compound  symmetry  case  functional  remark  E_form [eV]
Na6OS5  P31m, No. 157  neutral S vacancy defect (site 2 of 3), supercell size: 36 atoms, reference: pure elements  PBEsol  -  0.37
H3LiMg  R3c, No. 161  neutral Mg antisite on the Li site, supercell size: 70 atoms, reference: pure elements  PBE  -  2.21
Cr2MoSi6  C222, No. 21  neutral Mo vacancy defect, supercell size: 36 atoms, reference: pure elements  PET-OMat-S (machine-learned potential)  -  2.82
AlGa4InSb6  P3m1, No. 156  neutral Sb vacancy defect (site 1 of 6), supercell size: 36 atoms, reference: pure elements  r2SCAN  doubtful  3.22
C5Nb2Si3  Cm, No. 8  neutral Si vacancy defect (site 1 of 2), supercell size: 30 atoms, reference: pure elements  r2SCAN  -  2.58
GaIn3N4  R3m, No. 160  neutral Li interstitial defect, supercell size: 32 atoms, reference: pure elements  r2SCAN+D3(BJ)  -  -0.17
Ge9Sn  R3m, No. 160  neutral Ge vacancy defect (site 4 of 9), Sn-rich limit, 30-atom supercell  PW91  doubtful: it includes the strain energy of another functional's geometry  1.92
AgCu7O4  C2/m  neutral Cu vacancy (site 4 of 4), 36-atom cell, from the pure elements  PBEsol  -  0.74
GeO4Si  Cmmm, No. 65  neutral H interstitial defect, supercell size: 24 atoms, reference: pure elements  PBEsol+D3(BJ)  doubtful: it includes the strain energy of another functional's geometry  2.41
CoPtSi2  Pmn21, No. 31  neutral Co antisite on the Si site (site 1 of 2), supercell size: 32 atoms, reference: pure elements  PET-OMat-S (machine-learned potential)  -  2.12
AgAl3Cu2  P2/m, No. 10  neutral Ag vacancy defect, supercell size: 36 atoms, reference: pure elements  PBEsol  -  0.73
HfTiSi4  Amm2  neutral Si-on-Ti antisite, 30-atom cell, from the pure elements  PBEsol  -  4.12
CGe2Si3  P3m1, No. 156  neutral Si vacancy defect (next to 1 C), supercell size: 24 atoms, reference: pure elements  RPBE  doubtful: it includes the strain energy of another functional's geometry  0.88
GeMoSi  I4mm, No. 107  neutral Ge antisite on the Mo site, supercell size: 27 atoms, reference: pure elements  PBEsol  doubtful: it includes the strain energy of another functional's geometry  4.89
HfTe2  P-3m1, No. 164  neutral Te self-interstitial, Hf-rich limit, 27-atom supercell  r2SCAN+rVV10  doubtful: it includes the strain energy of another functional's geometry  5.45
zinc blende BP  F-43m, No. 216  neutral P vacancy defect, P-rich limit, 54-atom supercell  PBE+D3(BJ)  doubtful: it includes the strain energy of another functional's geometry  5.86